Computed values

When the Ti_i defect in gallium arsenide (GaAs) (charge +2, spin 1, about C3v symmetry, nucleus: As with 4 Ga at 2.49 to 2.56 Å and 1 Ti at 2.80 Å, 2.8 Å from the atom with the most spin, mean of 3 alike) is calculated with PBEsol on HSE06 geometries (remark: the isotropic part lacks core polarization; in a test radical the isotropic part was over 25% off the all-electron value), the isotropic hyperfine coupling to arsenic-75 is -6.86 MHz and the axial hyperfine interaction parameter b for ⁷⁵As (where A∥ = a + 2b) is 3.78 MHz.